We ran PBEsol, with HSE06's band energies on 2H-MoS2 (P63/mmc) (carriers: electrons) and found that its n-type density-of-states effective mass from HSE06 bands is 3.03 m0.
We ran PBEsol, with HSE06's band energies on rhombohedral KIrTe2 (R-3m, No. 166) (carriers: electrons) and found that its n-type density-of-states effective mass from HSE06 bands is 1.01 m0.
We ran PBEsol, with HSE06's band energies on SiTe2 (I-42d) (carriers: electrons) and found that its n-type density-of-states effective mass from HSE06 bands is 0.83 m0.
When rhombohedral LiHoSe2 (R-3m, No. 166) (carriers: electrons) is calculated with PBEsol, with HSE06's band energies, the n-type density-of-states effective mass from HSE06 bands is 1.05 m0.